Calculated properties

optB88-vdW//r2SCAN+rVV10 run on pristine TiN(100), reaction butanal → C4H7O* + H* (by C-H scission, on the surface's metal atoms), lateral cell area: 1.16 nm² (remark: not checked against measurements) finished: ΔE_rxn (separated reactants → adsorbed products) = -1.26 eV
r2SCAN+rVV10//rev-vdW-DF2 run on the reaction SiH2Cl* → SiHCl* + H* on Si-terminated CoSi2(111) (remark: not checked against measurements) finished: reaction energy with each species adsorbed separately = -0.51 eV